We ran r²SCAN on Al2GeS (I-42d, no. 122) (pressurized to 2 GPa) and found that its directionally averaged hole effective mass (harmonic mean) is 0.546 m_0 and its median of the energy distribution of optical transitions is 4.341 eV.